Simulation summary

H_i in a-In-Ga-Zn-O (In:Ga:Zn = 2:3:1), 174-atom model no. 8, EF = E_CBM, chemical potential from ½H₂; DD-PBE0 (remark: a learned potential made the glass; the activation energy is too high, to judge by measurements; the highest saddle's energy is only estimated); lowest formation energy plus long-range migration barrier (charge +1): 0.86 eV